{"compound": "scission of chemisorbed Ti(CH₃NCH₂) into adsorbed Ti and adsorbed CH₃NCH₂ on N/Ti-terminated TiN(100)", "method": "rev-vdW-DF2", "Ti-N separation at the saddle point for the dissociating bond [Å]": 3.15, "absolute value of the transition-state imaginary frequency, frozen slab [cm^-1]": 99, "net Bader charge of the adsorbate at the transition state [e]": -0.24, "E_ZPE(TS) − E_ZPE(IS) [eV]": -0.08}
{"compound": "reaction Ti(N(CH3)2)Cl2* → TiCl2* + N(CH3)2* on Si/Ti-terminated C54-TiSi2(131) (axes a < b < c)", "method": "rev-vdW-DF2", "Ti-N separation at the saddle point for the dissociating bond [Å]": 2.90, "absolute value of the transition-state imaginary frequency, frozen slab [cm^-1]": 60, "net Bader charge of the adsorbate at the transition state [e]": -0.73, "E_ZPE(TS) − E_ZPE(IS) [eV]": 0.01}